Simulation summary

RuO4 adsorbed on a full inhibitor layer of pivalic acid (bound by tBuCOOH + OH* → C5H9O2* + H2O; 2.8 per nm²), less one molecule per cell, on a-SiO2 (4.1 OH/nm²) (lateral cell area: 1.45 nm²) was studied in transition-state theory on r²SCAN+rVV10 (remark: not checked against measurements; one patch of a glass that a learned potential made; the slab has a lower form; with estimated vibrations), where its activation energy for molecular desorption from the Arrhenius equation at 250 °C equals 0.45 eV, its lg(A/s⁻¹) for desorption of the undissociated molecule, T = 250 °C equals 15.4, its log10[k_des,mol (s⁻¹)] at 150 °C equals 10.0, its log10[k_des,mol (s⁻¹)] at 250 °C equals 11.1 and its log10[k_des,mol (s⁻¹)] at 350 °C equals 11.7.